First-principles data

Within ωB97M-V/SMD//B3LYP-D4, the saddle point for acidic hydrolysis of the Zr-O bond in Zr(OH)<sub>3</sub>-OZr(OH)<sub>3</sub>, a cluster model of ZrO<sub>2</sub>, by H<sub>3</sub>O⁺ in water (6 further explicit waters, etchant at 1 mol/L, hydrolysis; at this point: Zr-O forms and Zr-O breaks) is found to have a Zr-O Wiberg bond order (bond to the leaving group) of 0.09, an intrinsic atomic orbital charge on the central Zr of 1.74 e, an intrinsic atomic orbital charge on the leaving O of -0.82 e and a Zr-O Wiberg bond order (forming bond) of 0.29.

Within ωB97M-V/SMD//B3LYP-D4, the second intermediate in the aqueous cleavage of the Zr-O bond of ZrF3-OSi(OH)3 (a cluster model of a silicate of Zr) by F⁻ (3 further explicit waters, etchant at 1 mol/L, a path on which the metal first binds the new group; at this point: with the bond whole and a new group other than water on the metal) is found to have a Zr-O Wiberg bond order (bond to the leaving group) of 0.30, an intrinsic atomic orbital charge on the central Zr of 1.86 e and an intrinsic atomic orbital charge on the leaving O of -0.87 e.

Within ωB97M-V/SMD//B3LYP-D4, the second transition state in the aqueous cleavage of the Zr-O bond of Zr(OH)3-OZr(OH)3 (a cluster model of ZrO2) by HF (2 further explicit waters, etchant at 1 mol/L, a path on which the metal first binds the new group; at this point: H transfer) is found to have a Zr-O Wiberg bond order (bond to the leaving group) of 0.47, an intrinsic atomic orbital charge on the central Zr of 1.79 e and an intrinsic atomic orbital charge on the leaving O of -0.86 e.

Within ωB97M-V/SMD//B3LYP-D4, the first intermediate in the aqueous cleavage of the Zr-O bond of Zr(OSiH3)2(OH)-OSiH3 (a cluster model of a silicate of Zr) by HF (3 further explicit waters, etchant at 1 mol/L, a path on which the metal first binds the new group; at this point: with the bond whole and a new group other than water on the metal) is found to have a Zr-O Wiberg bond order (bond to the leaving group) of 0.61, an intrinsic atomic orbital charge on the central Zr of 1.76 e, an intrinsic atomic orbital charge on the leaving O of -0.98 e and a Zr-F Wiberg bond order (new bond) of 0.65.